Computed values

BLYP gives CuAuV2O6 [R3] (remark: doubtful: the cell and its end members may not have kept one structure) a mixing energy relative to CuVO3 and AuVO3 in the R-3 structure of 26.70 meV atom⁻¹.